Within DFT-r2SCAN, SnS-type PbGeS2 monolayer, GeS side up and PbS side down (energy-minimized from a polar starting model) (remark: not checked against measurements) is found to have a lattice constant along the armchair axis of 4.439 Å, a lattice constant along the zigzag axis of 3.890 Å, a thickness between its outer atomic planes of 2.75 Å, a polar displacement of the metals along the armchair axis of 0.470 Å, an in-plane 2D polarization of 356 pC/m and an electrostatic potential step (vacuum above minus below) of -1.359 V.